Computed values

amorphous InGaZnO4 (a-InGaZnO4), O atom (bonded to 2 In and 1 Ga at 1.90 to 2.12 Å), quenched structure 4, no defects / r²SCAN (remark: such values missed their lab check; a learned potential made the glass) / electric quadrupole coupling constant C_Q of the O-17 nucleus 5.27 MHz / electric field gradient asymmetry parameter 0.59